Computed values

Compound & Space group & System & Functional & Remark & Result \\
\hline
CoNi & P-6m2 & - & PBEsol+DMFT & - & largest lasting magnetic moment of any d shell in the paramagnetic regime 0.918 μB; largest instantaneous d-shell magnetic moment 1.645 μB; quasiparticle mass enhancement 2.322 \\
HfIrCuAl & F-43m & (110) surface, 4.4 Å film & HSE06 & - & calculated band gap 0.0 eV \\
indium bismuth telluride (In$_4$BiTe$_2$) & I4$_1$/amd, no. 141 & $\mathrm{Sb_{Bi}}$, substituted fraction x = 1/4 & HSE06 & - & ΔE$_{sub}$ 0.0 eV \\
Ta$_2$GeO$_6$ & Cc, no. 9 & $\mathrm{Sn_{Ge}}$, substituted fraction x = 1/4 & r2SCAN & - & lattice parameter a 16.98 Å; cell length b 4.862 Å; lattice parameter c 5.548 Å; mean dopant–neighbour distance over the 3 closest atoms 2.212 Å; relative change in mean atomic volume 0.643 % \\
zirconium tungsten boride (ZrW$_{13}$B$_{14}$) & C2, no. 5 & - & HSE06 & - & density of states N(E) averaged over approximately E$_F$ ± 0.4 eV 0.303 states/eV per atom \\
MgSiO3 post-perovskite & Cmcm & (110) surface, 5.2 Å film & r2SCAN & - & conduction band minimum below the vacuum level 2.7 eV \\
intermetallic Pt$_4$Cu$_3$Sn(100) & I4/mmm, no. 139 & film thickness 10.0 Å & HSE06 & doubtful & density of states N(E) averaged over approximately E$_F$ ± 0.2 eV 0.347 states/eV per atom \\
calcium silver gold arsenide (Ca$_2$AgAuAs$_2$) & - & film, in (11$\bar{2}$0) orientation,, ≈9-Å-thick layer & BEEF-vdW & - & conduction band minimum below the vacuum level 3.9 eV \\
tantalum niobium carbide (Ta$_3$NbC$_4$) & R$\bar{3}$m, no. 166 & $\mathrm{N_{C}}$ (site 4 of 5), with 12.5% nitrogen & r2SCAN+SOC & - & density of states N(E) averaged over approximately E$_F$ ± 0.4 eV 0.323 states/eV per atom \\
CsCdCl$_2$Br & P4/mmm, no. 123 & $\mathrm{V_{Cs}}^{×}$, 40 atoms per supercell & r2SCAN & - & calculated largest eigenvalue gap in the neighborhood of the Fermi level 1.991 eV; calculated HOMO-LUMO gap 0.000 eV \\
Mg$_2$ZnCdS$_3$Se & P4/mmm, no. 123 & - & r2SCAN & - & formation enthalpy -1.1 eV/atom \\
PbBrI(001) & Pnma, no. 62 & film thickness 10.6 Å & HSE06 & - & valence band maximum below the vacuum level 7.0 eV \\
Co3Zn & R-3m & - & PBEsol & - & net spin moment 1.1 Bohr magnetons per atom \\
KBPO$_4$F & Cc, no. 9 & $\mathrm{V_{F}}^{×}$, 48-atom cell, chemical potentials of the pure elements & HSE06 & - & defect formation energy 6.6 eV \\
intermetallic NiAu$_2$Zn$_2$ & - & film, in (001) orientation,, slab thickness of about 11 Å, indexed in the ordered cell, Zn atoms nearest the surface replaced with Mg & r2SCAN & - & density of states N(E) averaged over approximately E$_F$ ± 0.2 eV 0.429 states/eV per atom \\
intermetallic Nb$_2$Pt$_9$Al & P4/mmm, no. 123 & $\mathrm{Au_{Pt}}$ (site 3 of 4), substituted fraction x = 1/18 & PBEsol & - & ΔE$_{sub}$ 1.3 eV \\